Simulation summary

substitutional rhenium on an titanium site in a-TiN, average over sites; PBEsol on r2SCAN geometries (remark: not checked against measurements; a learned potential made the glass); substitution energy (against bulk Re and bulk Ti): 3.29 eV
clean Si(001)-(2×1) with one P atom in the nearest equivalent top-layer site not bonded to the reaction site, reaction SiH2Cl2(g) → SiHCl2* + H* (dissociative adsorption) at the two atoms of one dimer (bare Si and bare Si), surface cell area 2.36 nm²; RPBE//r2SCAN+rVV10 (remark: not checked against measurements); adsorption energy before reaction (negative if bound): 0.21 eV; reaction energy (from the separated reactants to the product): -1.69 eV
amorphous indium gallium zinc oxide with an atomic ratio of In:Ga:Zn = 1:4:1, Ga atom (neighbours O at 1.87, 1.89 and 1.90 Å; nearest metal Ga at 3.06 Å; 1.75 Å from the defect) with the most spin in its sphere at an O vacancy (charge +1; the missing O was bonded to 1 In and 2 Ga; nearest metals Ga at 1.8 Å, Ga at 2.0 Å, In at 3.1 Å, Ga at 3.2 Å and Zn at 3.3 Å); r²SCAN (remark: not checked against measurements; a learned potential made the glass; this method's Ga and In couplings were 30 to 70% too small in two measured radicals; the isotropic part lacks core polarization; this form is never the stable one in HSE06); isotropic ⁶⁹Ga hyperfine coupling: 2760 MHz; principal ⁶⁹Ga hyperfine value (smallest in size): 2688 MHz; principal ⁶⁹Ga hyperfine value (middle in size): 2691 MHz; principal ⁶⁹Ga hyperfine value (largest in size): 2899 MHz
the gas-phase dissociative electron attachment e⁻ + InCl3(PMe3) → InCl3⁻ + PMe3; PBE0-D3(BJ)//ωB97X-D3(BJ) (remark: not checked against measurements); thermochemical threshold energy at 0 K: -0.86 eV
amorphous indium gallium zinc oxide with an atomic ratio of In:Ga:Zn = 2:1:1, O atom (bonded to 1 In, 1 Ga and 1 Zn; 2.90 Å from the defect) at an O vacancy holding one H (charge +1; as H on metal; the missing O was bonded to 1 In and 2 Ga; nearest metals In at 1.9 Å, Ga at 2.4 Å, Ga at 2.7 Å, Zn at 3.2 Å and Zn at 3.3 Å); LAK on r2SCAN geometries (remark: such values missed their lab check; a learned potential made the glass); quadrupole coupling C_Q of ¹⁷O: 4.28 MHz
second intermediate in the aqueous cleavage of the Ge-Si bond of GeH3-SiH3 (a cluster model of SiGe) by F⁻, 3 further explicit waters, etchant at 1 mol/L, direct path with no adduct; at this point: with the bond broken and a new group on the center; ωB97M-V/SMD//B3LYP-D4; intrinsic atomic orbital charge on the central Ge: 0.85 e; intrinsic atomic orbital charge on the leaving Si: -0.29 e
pseudomorphic copper on vanadium (100); r2SCAN+rVV10 (remark: this method missed its lab check on wetting; the slab's magnetism may be an artefact); energy per atom to add monolayer 1 from the unstrained bulk metal (negative if it wets): -0.11 eV; energy per atom to add monolayer 2 from the unstrained bulk metal: -0.12 eV; energy per atom to add monolayer 3 from the unstrained bulk metal: 0.09 eV; change in surface energy from the first monolayer, against the bulk metal: -0.20 J/m²; binding energy per atom of the first monolayer against free atoms (positive if bound): 4.25 eV; energy per atom to bury the first monolayer under the substrate's top layer: 0.48 eV
parallel HfSe2-on-ZrSe2 heterobilayer sliding from the AbC AbC to the AbC BcA configuration, sites labeled bottom to top, uppercase for anions and lowercase for cations, strained to the same lattice parameter; optB86b-vdW (remark: not checked against measurements; sensitive to the choice of valence shells); interlayer binding energy (in AbC AbC stacking): 22.99 meV/Å²; sliding barrier (out of AbC AbC stacking): 37.34 meV per unit cell; sliding barrier per area (out of AbC AbC stacking): 3.074 meV/Å²; sliding barrier (out of AbC BcA stacking): 2.46 meV per unit cell; peak interlayer shear stress (out of AbC AbC stacking): 544 MPa
non-crystalline Al2O3 with 7.2 surface OH groups per square nanometer, bis(cyclopentadienyl)dihydridomolybdenum adsorbed on a full inhibitor layer of bis(dimethylamino)dimethylsilane (bound by SiMe2(NMe2)2 + H* → SiC4H12N* + C2H7N; 1.8 per nm²), less one molecule per cell,, cell footprint 1.11 nm², gas pressure set to 10 Pa; transition-state theory on optB88-vdW//r2SCAN+rVV10 (remark: not checked against measurements; one patch of a glass that a learned potential made; the slab has a lower form; with estimated vibrations); log10 of the equilibrium fractional coverage by the intact molecule, ignoring reactions (250 °C): -1.5
Pt(001)/P4mm-BaTiO3(001)/Pt(001) junction in short circuit, 13 cation planes thick, ending in TiO2, fcc Pt strained to fit the film, abrupt single-domain model, planes counted from the interface that the polarization points away from; r2SCAN+rVV10 (remark: not checked against measurements); mean cation Bader charge in cation plane 1: 2.17 e; mean cation Bader charge in cation plane 2: 1.57 e; mean cation Bader charge in cation plane 3: 2.30 e; mean cation Bader charge in cation plane 4: 1.56 e; mean cation Bader charge in cation plane 5: 2.30 e; mean cation Bader charge in cation plane 6: 1.56 e
hydrogenated amorphous carbon (a-C:H) with 36% H (modelled as C96H54), one NH3 molecule; transition-state theory on rev-vdW-DF2 on r2SCAN+rVV10 geometries (remark: not checked against measurements; the glass is a bond-switching model; may hold only below about 10^4 Pa; for the intact gas, which may also react with the glass; uncertain by an order of magnitude or more; a real film may be far more permeable); log10 of the permeability in mol/(m s Pa) (dilute gas, 25 °C, median over 5 cells): -44.6
α-cristobalite SiO2(101) with 4.9 single silanols per nm², reaction O-AlMe(OiPr)* + H2O → O-Al(OH)(OiPr)* + CH4 (co-reactant's ligand exchange; following O-H* + AlMe2(OiPr) → O-AlMe(OiPr)* + CH4; the grafted Al is bonded to one O and one OH of the surface), 1.63 nm² cell; transition-state theory on r2SCAN+rVV10 (remark: this method missed its lab check on barriers; a lower path may exist); log10 of the rate of crossing the barrier in s⁻¹ (from the gas at 1 Torr, per free site, 200 °C): -0.9; log10 of the rate of crossing the barrier in s⁻¹ (from the gas at 1 Torr, per free site, 300 °C): -0.4; log10 of the rate of crossing the barrier in s⁻¹ (from the gas at 1 Torr, per free site, 400 °C): 0.0; log10 of the rate constant of crossing the barrier in s⁻¹ (from the adsorbed state, 100 °C): -2.2; log10 of the rate constant of crossing the barrier in s⁻¹ (from the adsorbed state, 200 °C): 1.1; log10 of the rate constant of crossing the barrier in s⁻¹ (from the adsorbed state, 300 °C): 3.2